DFT results

Within HISS, an interstitially incorporated N2 molecule in amorphous gallium-zinc oxide (Ga:Zn molar ratio of 2:1) (at a site next to a void, relaxing in charge state 0 to molecular N2 with one N not bonded to any metal and the other bonded to Zn at 2.20 Å, Fermi level at the CBM, relative to N2 gas) (remark: a learned potential made the glass; not checked against measurements; without dispersion; one site in one model) is found to have a formation energy (charge 0) of 1.20 eV.